MgCu2GeSe3Te (Cm) by r²SCAN → directionally averaged hole effective mass (harmonic mean) 0.242 mₑ
CsPbSe3 (P-1) by r²SCAN (remark: doubtful) → directionally averaged hole effective mass (harmonic mean) 0.962 mₑ